Crystal & Space group & Functional & Remark & Electron effective mass [m_e] \\
\hline
Ga$_5$Al$_3$TeSe$_7$ & #156 & r2SCAN+D3(BJ) & - & 0.52 \\
Hg2SnGeP4 & I-4 & HISS & - & 0.07 \\
MgNb$_2$O$_6$ (magnesium niobate) & #38 & DFT (PBEsol) & doubtful & 1.62 \\
CdAsS$_2$Br & #12 & r2SCAN meta-GGA & - & 0.40 \\
LiInS$_2$ (lithium thioindate) & #156 & AM05 & - & 0.57 \\
CaGeAs$_2$O$_8$ & #12 & DFT (PBEsol) & - & 0.44 \\
K$_3$RbBeP$_2$ & #160 & DFT (PBEsol) & - & 0.30 \\
Mg$_3$STe$_2$ & #44 & DFT-LDA & - & 0.20 \\
W2Mo2Se5Te3 & P3m1 & r2SCAN+rVV10+SOC & - & 0.78 \\
Pb2MgSSe2 & Imm2 & HISS & - & 0.23 \\
Cs$_2$NaTaSe$_4$ & #121 & SCAN & - & 0.77 \\
Ba$_2$CdIn$_2$O$_6$ & #12 & DFT (PBEsol) & - & 0.35 \\